Calculated properties

Rb2CdCl2Br2 [I4/mmm]
functional: r2SCAN meta-GGA
electron band mass: 0.46 mₑ

MgBe3O4 [Cm]
functional: r2SCAN meta-GGA
electron band mass: 0.49 mₑ

Ba3Sr3As2PBr3 [Cm, no. 8], +3.6% (010) biaxial strain
functional: DFT (PBEsol)
ΔE vs. the undeformed cell: 14.16 meV/atom
mean biaxial stress (tension positive): 1.750 GPa

CsSrP (cesium strontium phosphide) [P4/nmm, no. 129]
functional: r2SCAN meta-GGA
volume: 39.2 Å^3/atom

NaMgBN2 [I-4m2, no. 119], -0.75% uniaxial strain parallel to [001]
functional: SevenNet-l3i5 (machine-learned potential)
volume: 15.1 Å^3/atom

La2InGe (lanthanum indium germanide) [P4/mmm, no. 123]
functional: r2SCAN meta-GGA
calculated band-gap energy: 0.00 eV

V-Cu-Au compound V6CuAu [Pm-3, no. 200]
functional: DFT (PBEsol)
min. optical phonon freq. at Γ (imag. as negative): 116.0 cm⁻¹

Ag-Zn-Al compound Ag4Zn2Al [I4/mmm, no. 139]
functional: HISS+SOC
DOS near E_F (about ±0.2 eV): 0.280 states/eV per atom

NaInS (sodium indium sulfide) [Cmcm, no. 63]
functional: DFT (PBEsol)
min. optical phonon freq. at Γ (imag. as negative): 52.92 cm⁻¹

Sr-Pd-Al compound SrPd2Al [P6_3/mmc, no. 194]
functional: SevenNet-l3i5 (machine-learned potential)
bulk modulus B: 65 GPa

Ge6SiO8 [F-43m]
functional: r2SCAN meta-GGA
calculated smallest valence-to-conduction band gap at the same k-point: 2.947 eV

GaAl3N2Sb2 [Cmm2]
functional: HISS
calculated band-gap energy: 0.00 eV

chalcopyrite MgGeP2
functional: DFT (PBEsol)
remark: doubtful
ε(0): 12.1

SnPbTe2 (tin lead telluride) [P4/mmm, no. 123]
functional: DFT (PBEsol)
transverse wave speed c_T in a polycrystalline solid: 1.970 km s⁻¹
Debye characteristic temperature from elastic data: 204.4 K
observed: Pb0.50Sn0.50Te (alloy, NaCl type, Fm-3m): Debye temperature 181.7 K (6.8e+19 carriers per cm³, from elastic constants)

Mg2ZnSSeTe [C2, no. 5]
functional: HSE06 hybrid DFT
calculated band-gap energy: 2.61 eV

Au2HgGeS2Te2 [C2, no. 5]
functional: r2SCAN meta-GGA
transverse wave speed c_T in a polycrystalline solid: 0.914 km s⁻¹
Debye characteristic temperature from elastic data: 99.71 K

InGa5P3Sb3 [P3m1, no. 156]
functional: PET-OMat-S (machine-learned potential)
elastic stiffness coefficient c44: 20.79 GPa
Poisson's ratio (Hill): 0.289
Vickers hardness (empirical model): 3.762 GPa
speed of sound (longitudinal, polycrystalline): 4.160 km s⁻¹
transverse wave speed c_T in a polycrystalline solid: 2.264 km s⁻¹
Debye characteristic temperature from elastic data: 253.1 K

Li3TaO4 (lithium tantalum oxide) [C2/m, no. 12], -3% (001) biaxial strain
functional: r2SCAN meta-GGA
ΔE vs. the undeformed cell: 13.92 meV/atom
mean biaxial stress (tension positive): -8.286 GPa

AlP [P42/mnm], +3% biaxial strain in the (100) plane, other dimensions held
functional: PBEsol+D3(BJ)
calculated band-gap energy: 1.57 eV
observed: unstrained AlP (sphalerite, F-43m): band gap 2.5 eV (298 K)

Ca2ScNbO6 (calcium scandium niobium oxide) [R-3, no. 148]
functional: DFT (PBEsol)
remark: without LO-TO splitting
highest-frequency Γ mode without LO–TO splitting: 802 cm⁻¹

TiAs2S6 [R3, no. 146]
functional: PET-OMAD-S+D3(BJ) (machine-learned potential)
volume: 21.0 Å^3/atom

InGaSe3 [Cmc21]
functional: PBEsol+D3
remark: doubtful: it includes the strain energy of another functional's geometry
formation enthalpy: -0.54 eV per atom

In3Ga2P3As2 [R3m, no. 160]
functional: HSE06 hybrid DFT
volume: 24.6 Å^3/atom

Ag2AlGaO4 (silver aluminum gallium oxide) [P-3m1, no. 164], (1,1) superlattice
functional: HSE06+BSE
refractive index at 589 nm including excitonic effects: 2.485